DFT results

When free carriers (electrons) in ZnC4O4·2H2O in C2/c, #15 is calculated with HSE06 + SOC (remark: The electrons are so heavy that they may hop rather than move in bands, which the calculation assumes), the peak τ-scaled power factor σS²/τ at 300 K is 11 ×10¹⁰ W/(m K² s), the peak τ-scaled power factor σS²/τ at 600 K is 12 ×10¹⁰ W/(m K² s) and the peak τ-scaled power factor σS²/τ at 900 K is 11 ×10¹⁰ W/(m K² s).
We ran r²SCAN+rVV10 on Hg3BeTe4 in I-42m, #121 and found that its 1D u_rms(Hg) at 298 K is 0.181 Å, its 1D u_rms(Be) at 298 K is 0.128 Å and its 1D u_rms(Te) at 298 K is 0.130 Å.
We ran r²SCAN on Cs2NaC6N9 in P63/m, #176 (remark: without LO-TO splitting) and found that its top zone-centre optical mode is 2313 cm⁻¹.
We ran r²SCAN on InGa3O6 in Cm, #8 and found that its maximum Pockels coefficient r_max is 6.69 pm/V, its (n³r)_max is 48.9 pm/V and its maximum electro-optic figure of merit n³r/ε (ε along the field) is 2.59 pm/V.
We ran r²SCAN + SOC on positive charge carriers (holes) in Cu2ZnSnTe3Se in Cm, #8 (remark: The undoped crystal's own electrons and holes change the coefficient by 10 μV/K or more up to 10²⁰ per cm³ at 300 K, up to 10²⁰ at 600 K and up to 10²⁰ at 900 K, and the second set's often at heavier doping and lower temperature too. Those values, of which some even have their sign reversed, hang on the overlap, and on giving electrons and holes the same relaxation time. r2SCAN can close a real gap. HSE06 gives these bands a gap of 0.27 eV) and found that its peak τ-scaled power factor σS²/τ at 300 K is 6.6 ×10¹⁰ W/(m K² s), its peak τ-scaled power factor σS²/τ at 600 K is 25 ×10¹⁰ W/(m K² s) and its peak τ-scaled power factor σS²/τ at 900 K is 46 ×10¹⁰ W/(m K² s).
When positive charge carriers (holes) in Ca2SeS in P4/nmm, #129 is calculated with HSE06 + SOC, the peak τ-scaled power factor σS²/τ at 300 K is 4.9 ×10¹⁰ W/(m K² s), the peak τ-scaled power factor σS²/τ at 600 K is 12 ×10¹⁰ W/(m K² s) and the peak τ-scaled power factor σS²/τ at 900 K is 21 ×10¹⁰ W/(m K² s).
When Pt2Si in I4/mmm (at 300 K) is calculated with r²SCAN, the median mean free path of heat-carrying phonons is 33 nm, the thermal-conductivity-weighted median phonon group velocity is 2.1 km s⁻¹ and the median lifetime of heat-carrying phonons is 14 ps.
When Y2TiVO6 in P21/c, #14 (T = 600 K) is calculated with r²SCAN+U, the force from third-order IFCs as % of that from second-order IFCs at classical thermal displacements is 21, the four-phonon scattering as a percentage of all scattering of heat-carrying phonons is 12 and the off-diagonal contribution to lattice thermal conductivity in percent is 24.
When Y3Ag3HfSe8 in R-3m, #166 is calculated with r²SCAN+rVV10 (remark: has imaginary modes; without LO-TO splitting), the top zone-centre optical mode is 214 cm⁻¹.
When free carriers (electrons) in lead chlorobromide in Pnma, #62 is calculated with HSE06 + SOC, the peak τ-scaled power factor σS²/τ at 300 K is 14 ×10¹⁰ W/(m K² s), the peak τ-scaled power factor σS²/τ at 600 K is 27 ×10¹⁰ W/(m K² s) and the peak τ-scaled power factor σS²/τ at 900 K is 37 ×10¹⁰ W/(m K² s).
When chromium disulfide in R3m, #160 (T = 300 K) is calculated with r²SCAN+rVV10, the ω at 50% κ_ph accumulation is 104 cm⁻¹ and the ω at 90% κ_ph accumulation is 188 cm⁻¹.
When positive charge carriers (holes) in pyrite-type platinum diarsenide is calculated with HSE06 + SOC, the S (600 K, doping 1e+18 cm⁻³) is 601 μV/K, the S (600 K, doping 1e+19 cm⁻³) is 417 μV/K, the S (600 K, doping 1e+20 cm⁻³) is 227 μV/K and the S (600 K, doping 1e+21 cm⁻³) is 89 μV/K.
When STO in P21/m, #11 is calculated with r²SCAN, the strongest infrared line wavenumber is 691 cm⁻¹, the maximum IR mode intensity is 790 km/mol, the infrared intensity sum is 4320 km/mol and the wavenumber of the highest-lying longitudinal polar phonon is 904 cm⁻¹.
When CaSnRuO6 in P-31c (at 600 K) is calculated with r²SCAN (remark: metallic, and in good metals electrons carry most of the heat; the lattice part leaves out scattering by electrons, so may be too high), the intragrain lattice thermal conductivity along a for a grain size of 100 nm is 2.3 W/mK, the intragrain lattice thermal conductivity along b for a grain size of 100 nm is 2.3 W/mK and the c-axis κ_ph within one 100 nm crystallite is 1.3 W/mK.
We ran r²SCAN on MgHgS2 in Pmc21 and found that its C11 is 84.0 GPa, its C12 is 49.1 GPa, its C13 is 43.2 GPa, its C22 is 79.9 GPa, its C23 is 42.3 GPa and its C33 is 95.9 GPa.
We ran r²SCAN on La2EuS4 in I-42d, #122 and found that its average on-site harmonic force constant for lanthanum is 112 N/m, its average on-site harmonic force constant for europium is 84 N/m and its average on-site harmonic force constant for sulfur is 89 N/m.